DFT results

1. a-InGaZnO4 (cooling rate 270 K/ps), O atom (bonded to 2 In and 1 Ga; 3.28 Å from the defect) at an O vacancy holding two H (charge 0; as two H on metals; the missing O was bonded to 2 Ga and 1 Zn; nearest metals Zn at 1.8 Å, Ga at 2.0 Å, Ga at 2.2 Å, In at 3.6 Å and Zn at 3.7 Å): HSE06 on r2SCAN geometries (remark: such values missed their lab check; a learned potential made the glass; includes a lasting rearrangement of the glass) C_Q(¹⁷O) 4.21 MHz